DFT results

An O atom (bonded to 2 In and 2 Ga; 3.68 Å from the defect) at an O vacancy (charge +2; the missing O was bonded to 2 In and 1 Ga; nearest metals Ga at 2.1 Å, In at 2.4 Å, In at 2.7 Å, Ga at 3.0 Å and Ga at 3.4 Å) in amorphous In-Ga oxide (In:Ga = 1:2) was studied in DFT (r2SCAN) (remark: not checked against measurements; a learned potential made the glass; without the cell's charged background, about 0.2 eV higher per unit of positive charge; with the core hole its sign may differ), where its initial-state ΔBE(O 1s) vs. the O mean in the defect-free film equals 0.07 eV and its O 1s binding energy shift without final-state effects, relative to the same atom in the absence of the defect equals -0.18 eV.
Within rev-vdW-DF2 with HSE06 band edges, a hydrogen interstitial in β-N4Si3 (P6_3/m, hexagonal) (Δμ_i = 0 for all elements, relative to the elemental phases) (remark: a lower state may be missing; not checked against measurements) is found to have a defect formation enthalpy with the Fermi energy at midgap of 1.56 eV and an energetically most favorable charge state, Fermi level halfway between VBM and CBM of 1 e.
wurtzite-structure Al0.75Sc0.25N with 6.25% anion-site occupancy by oxygen and 2.08% charge-compensating metal-site vacancies ((0001) film, -2% biaxial strain, one Al35Sc12N45O3 SQS) was studied in DFT (PBEsol) (remark: the same calculation in r2SCAN+rVV10 missed its lab check), where its high-frequency dielectric constant perpendicular to the c axis equals 5.04 and its out-of-plane optical dielectric constant (parallel to c) equals 5.23.
An O atom (bonded to Ru; one of 2 alike) of intact adsorbed RuO4 on Ru(0001) slab with H adatoms in threefold fcc sites at full monolayer coverage (coverage 0.99 × 10¹⁴ cm⁻²) was studied in RPBE ΔSCF on r2SCAN+rVV10 geometries (remark: not checked against measurements; at best metastable, as a reacted form is lower; a charge-transfer final state, so the main line may lie higher), where its O 1s binding energy plus the adsorbate-free surface's work function minus the 1s binding energy of O bonded to Ru in gaseous RuO4 equals -4.98 eV.